Simulation summary

pyridine adsorbed on amorphous HfO2 with 6.7 OH per nm², coverage 0.84 per nm², intact / HSE06-D3//r2SCAN+rVV10 (remark: not checked against measurements; one small patch, and a learned potential made the glass) / adsorption energy (negative if bound) -1.48 eV
MoO2(acac)2 adsorbed on Mo(110) precovered with 9.1 H per nm², 1.75 nm² cell, acac: acetylacetonate / r2SCAN+rVV10//rev-vdW-DF2 (remark: the same calculation in rev-vdW-DF2 missed its lab check on clean surfaces) / adsorption energy E_ads (negative = bound) -6.24 eV
SF6 on AlN(0001) with the top Al atoms 75% NH2- and 25% NH3-covered, coverage 1.00 per nm², intact / ωB97M-V//r2SCAN+rVV10 (remark: not checked against measurements; the slab has an unscreened polarization field) / adsorption energy (negative if bound) -0.25 eV
CH3-precovered (6.8 nm⁻²), Al-terminated θ-CuAl2(001) with adsorbed AlH(CH3)2, 1.46 nm² cell / rev-vdW-DF2 (remark: this method missed its lab check on clean surfaces; the surface itself rearranges; the layer rearranges into a higher form than its reference, and a lower one may exist) / adsorption energy E_ads (negative = bound) -0.84 eV / adsorption energy difference from the bare surface (positive if weaker) 0.69 eV